Compound  Space group  System  Functional  Result
Cd1 Mg1 Te4 Zn2  I-42m  -  r2SCAN  B0 44 GPa
Ag1 Li3 Se2  Ibam  -  HSE06  calculated minimum direct band gap 3.15 eV
Pd2 Pr1 Si1  Pnma  -  r2SCAN  shear elastic modulus 39 GPa; Young's modulus 107 GPa
Fe1 O4 Rh1 Zn1  Imma  -  r2SCAN+U  shear elastic modulus 62 GPa; Young's modulus 167 GPa
C4 Ti3 W1  R-3m  -  r2SCAN  formation energy per atom -0.75 eV per atom
Ti3GeO8  Cmmm  -  r2SCAN  B0 239 GPa
Cr1 Rh5  Cmmm  -  PBEsol+DMFT at 600 K with a fixed double counting, paramagnetic  energy gap from paramagnetic DMFT 0.0 eV; DMFT mass enhancement 1.77; linear specific-heat coefficient γ (DMFT, per f.u.) 31.8 mJ/(mol K²); largest DMFT instantaneous local moment m_inst along the spin quantisation axis 2.56 μB; maximum single-axis long-lived local moment of the paramagnetic phase from DMFT 1.43 μB
As1 Nb1 Ni1  Pnma  -  r2SCAN+rVV10  magnetization M 0.00 μB/atom
Co1 Cr3 Mg2 S8  R-3m  -  r2SCAN  formation energy per atom -1.11 eV per atom
Fe4 Ge7 Hf4  I4/mmm  -  r2SCAN with spin-orbit coupling in second variation  magnetocrystalline anisotropy constant K (r2SCAN) 2.455 MJ/m³; r2SCAN MAE per magnetic atom 0.882 meV; orbital moment mL of the most magnetic atom calculated with r²SCAN 0.087 μB
Co5 Li1 S8  F-43m  (1 1 0) surface  r2SCAN  vacuum work function 5.30 eV
Co1 Sn8 Y4  Pmm2  -  r2SCAN  B0 66 GPa
Co3Al2Ge2  Immm  -  PBEsol+DMFT at 600 K with a fixed double counting, paramagnetic  energy gap from paramagnetic DMFT 0.0 eV; DMFT mass enhancement 1.39; linear specific-heat coefficient γ (DMFT, per f.u.) 10.0 mJ/(mol K²); largest DMFT instantaneous local moment m_inst along the spin quantisation axis 1.35 μB; maximum single-axis long-lived local moment of the paramagnetic phase from DMFT 0.22 μB
Be1 Cd3 S4  I-42m  -  r2SCAN+rVV10  ρ 4.52 g cm⁻³; energy relative to competing phases 26 meV per atom; cohesive energy 3.38 eV per atom
Hg1 La1 Rh1  Cmcm  -  r2SCAN  magnetization M 0.00 μB/atom
Co2GaGe  Fm-3m  -  r2SCAN  maximum atomic magnetic moment μ_max 0.83 μB; Js 0.36 T; magnitude of the spin polarisation of the Fermi-level density of states 27 %; min(E_non-FM) − EFM 50 meV per magnetic atom